r2SCAN+rVV10 predicts that Hg8Zn3FeSe12 (P1) has a total magnetic moment per atom of 0.00 μ_B/atom.
HSE06 hybrid DFT gives Sc2SnO5 (No. 15) an εs of 10.9.
r2SCAN+U predicts that Fe7Ga(PO4)8 (No. 1) has a formation energy of -2.19 eV/atom.
HSE06 hybrid DFT predicts that Tl2Ti4SbO4(PO4)5 (No. 5) has a formation energy of -2.43 eV/atom.
r2SCAN meta-GGA gives BaMgO2 (No. 63) a mass density of 5.11 g/cm³, a decomposition energy (negative if stable) of 72 meV per atom and a crystal binding energy relative to isolated atoms of 5.15 eV/atom.
r2SCAN meta-GGA predicts that the (010) surface of Ag5Ga2 (C2/c) has a H2O adsorption energy (r2SCAN) of -0.32 eV, a NH3 adsorption energy (r2SCAN) of -0.51 eV and an E_ads(H2O) − E_ads(NH3) (r2SCAN) of 0.192 eV.
r2SCAN meta-GGA predicts that Gd2CoAl4Ge2 (No. 139) has a mean energy for a set of vacant lattice sites of 1.88 eV.
r2SCAN+rVV10 predicts that Li3GdI3Br3 (No. 146) has a mass density of 4.55 g/cm³, a decomposition energy (negative if stable) of 35 meV per atom and a crystal binding energy relative to isolated atoms of 3.44 eV/atom.
r2SCAN meta-GGA gives ZrMn2 (No. 166) a maximum local magnetic moment of 3.20 μ_B, a saturation magnetization of 0.51 T and an abs(P(EF)) of 25 %.
r2SCAN+U predicts that Hf2SnO6 (No. 12) has a calculated band gap Eg of 3.63 eV.
In the lab, FeAs (westerveldite, Pnma) shows a formation enthalpy of -43.51 kJ/mol (298.15 K). r2SCAN meta-GGA gives FeAs (P63/mmc) a formation energy of -0.06 eV/atom.
r2SCAN meta-GGA predicts that AgCuSe2 (021) (No. 14) has a specific surface energy of 0.27 J/m².